Simulation summary

Task: estimate the HSE result for cubic MgNbIrZn in F-43m, no. 216.
Answer: c44 102.9 GPa, ν_H 0.331, polycrystalline longitudinal sound velocity 5.065 km/s, aggregate shear-wave velocity V_S 2.543 km/s and Debye temperature from elastic constants 340.4 K